lithium copper manganese oxide Li3Cu3MnO8 in R-3m, no. 166
functional: HSE06
calculated energy band gap: 2.3 eV

neptunium americium oxide NpAm2O6 in P-3m1, no. 164
functional: HSE06
calculated energy band gap: 0.0 eV

europium platinum germanide EuPt4Ge12 in Im-3, no. 204
functional: r2SCAN
calculated energy band gap: 0.0 eV
observed: band gap 0 eV (filled skutterudite, a metal, no gap)

C9H16O5S in P2_1, no. 4
functional: r2SCAN+rVV10
calculated energy band gap: 5.2 eV